First-principles data

We ran r2SCAN meta-GGA on rhombohedral LaGaO3 (space group R-3c) (started as R-3c) (remark: doubtful: it includes the strain energy of another functional's geometry) and found that its ΔEf is -3.0 eV/atom.

When Cd2Zn2S3Se (space group Cm) is calculated with DFT (PBEsol), the unit cell dimension a is 14.89 Å, the lattice parameter b is 3.995 Å, the c-axis lattice parameter is 6.921 Å, the density ρ is 4.836 g/cm³, the average nearest-neighbor distance ⟨dNN⟩ is 2.386 Å and the conventional unit cell angle β is 117.7 °.

When orthorhombic Ca₃NAs is calculated with PBE+D3 (remark: doubtful: it includes the strain energy of another functional's geometry), the ΔEf is -1.2 eV/atom.

When VNi₂Sb (space group Fm3̄m, no. 225) (in the Ni₂MnSb lattice) is calculated with AM05, the magnetic moment per atom is 0.4 μB/atom.